Computed values

According to rVV10, TaRe2S5Se (space group P3m1) has a K$_0$ of 50 GPa.
According to PBEsol, monoclinic Mn1 Ni2 Pt2 (space group #12) (remark: not the ground state) has a N(E) within ~0.2 eV of E$_F$ of 1.405 states/eV per atom, a spin polarisation in the vicinity of the Fermi level of -10.97 %, a modulus of rigidity (Hill average) of 83.33 GPa, a polycrystalline Young's modulus (Hill) of 220.6 GPa, a largest local spin magnetic moment μ$_{spin}$ of 3.316 μB and a Poisson's ratio (Hill) of 0.324.
At the PBEsol level, rhombohedral As2 Sn1 Zn1 (space group #160) shows a N(E) within ~0.2 eV of E$_F$ of 0.071 states/eV per atom and an energy difference ΔE with respect to the I$\bar{4}$2d phase of 33.08 meV/atom.
According to LDA, hexagonal Ba1 Zn2 (space group #191) has a V/N of 24.9 Å^3/atom.
At the HSE06 level, FeCr2S4 (space group C2/m) shows a computed band gap of 0.00 eV.
According to PBEsol+SOC, orthorhombic Ge1 Mn2 Pr1 Si1 (space group #63) (remark: doubtful) has a N(E) within ~0.4 eV of E$_F$ of 1.668 states/eV per atom and a largest local spin magnetic moment μ$_{spin}$ of 1.710 μB.
According to rVV10, trigonal Si1 Te3 Tl1 (space group #162) has a formation enthalpy of -0.05 eV atom⁻¹.
At the PBEsol level, tetragonal Nb2 Rh3 Ta1 (space group #123) shows a N(E) within ~0.2 eV of E$_F$ of 0.793 states/eV per atom, a modulus of rigidity (Hill average) of 89.15 GPa, a polycrystalline Young's modulus (Hill) of 238.9 GPa, an elastic tensor component C$_{11}$ of 400.3 GPa, an elastic tensor component C$_{12}$ of 146.9 GPa and an elastic tensor component C$_{13}$ of 183.9 GPa.
At the PET-OMat-S (machine-learned potential) level, rhombohedral Cd6 Hg1 S6 Se1 (space group #160) shows a formation enthalpy of -0.57 eV atom⁻¹.
According to r2SCAN+SOC, monoclinic Cs3 I5 In2 (space group #12) has a computed band gap of 2.70 eV.
According to HSE06, TlCdFBr2 (space group P21/m) (-0.5% biaxial strain in the (001) plane) has a computed smallest direct gap of 4.264 eV.
According to r2SCAN, TiCu3 (space group Pmmn) (-0.5% uniaxial strain along [100]) has a N(E) within ~0.2 eV of E$_F$ of 0.615 states/eV per atom, a strain energy of 0.231 meV/atom and a uniaxial stress σ (positive in tension) of -1.250 GPa.